First-principles data

crystal  symmetry  theory  near-Fermi-level density of states (DOS, window half-width ≈ 0.4 eV) [states/eV per atom]
WMo₂ReS₈  P3m1  PBE+D3(BJ)  0.256